DFT-LDA gives Ag₂ZnGeS₂Se₂ (Fmm2) (remark: without LO-TO splitting) a top zone-centre optical mode of 342 cm⁻¹.